Simulation summary

Task: estimate the r²SCAN result for Na2TcF6 (P-3m1, trigonal) (remark: has imaginary modes; without LO-TO splitting).
Answer: top optical phonon 626 cm-1